First-principles data

Compound, Symmetry, System, Functional, Remark, Surface energy [J m-2]
NaAsS2, C2/c, "(001) surface, 11.0 Å film", HSE12, doubtful: it includes the strain energy of another functional's geometry, 0.08
Zr4Al, I4/m, "(110) surface, 19.8 Å film", r²SCAN, -, 2.07
Sc5SeS5(100) surface, C2/m, 16.4 Å film, r²SCAN+SOC, doubtful: it includes the strain energy of another functional's geometry, 1.53
LaYZn2In2(11-20) surface, P-3m1, 7.0 Å film, PET-MAD-S 1.6 (machine-learned potential), -, 1.21
WAs2 (tungsten diarsenide), C2/m, "(010) facet, 8.2 Å film", HSE06, doubtful: it includes the strain energy of another functional's geometry, 1.52
Rb2AgVSe4(100) surface, Fddd, 7.4 Å film, SevenNet-0 (machine-learned potential), -, 0.56
Ni6In2C(111) surface, Fm-3m, 13.0 Å film, PET-OMat-S (machine-learned potential), -, 1.24
ZnInNO(100) surface, Pca21, 11.7 Å film, r²SCAN+D3(BJ)-ATM, -, 1.38
L12 Fe3Ni(111) surface, Pm-3m, 6.0 Å film, SevenNet-l3i5 (machine-learned potential), -, 1.93
Na2CdGeO4(100) surface, I-4, 12.8 Å film, mBEEF, doubtful: it includes the strain energy of another functional's geometry, 1.03
ordered Hf0.8Ti0.2Zn(101) surface, P4/mmm, 9.5 Å film, r²SCAN, -, 2.19
Sr2Pd2Ga(100) surface, C2/c, 9.8 Å film, WC, doubtful: it includes the strain energy of another functional's geometry, 0.92
CaGeSeO6(11-20) surface, P312, 7.3 Å film, MS0, doubtful: it includes the strain energy of another functional's geometry, 1.11
ordered Mg0.2Hg0.8Te(010) surface, R3m, 9.2 Å film, SevenNet-l3i5 (machine-learned potential), -, 0.12
Ca2NbN3(100) surface, C2/c, 9.2 Å film, PBEsol, -, 1.28
YCu3P2(11-20) surface, P-3m1, 3.9 Å film, PET-OMat-S (machine-learned potential), -, 0.89